Simulation summary

We ran PBEsol+U on BiRuLaO6 (P312, trigonal) and found that its maximum spin magnetic moment on a single atom is 1.491 μ_B.
When Ba2LuFeO6 (Fm-3m) is calculated with AM05 (remark: not the ground state), the volume per atom is 13.2 A^3/atom.
When ZnNbSc2 (P4/mmm, tetragonal) (on the lattice of Sc2ZrZn) is calculated with r²SCAN, the lowest optical phonon frequency at Γ (imaginary shown as negative) is 116.5 1/cm.
When AuRb4Br3 (Cmmm, orthorhombic) is calculated with r²SCAN+D4, the max. Γ phonon freq. (computed cell) is 93.74 1/cm.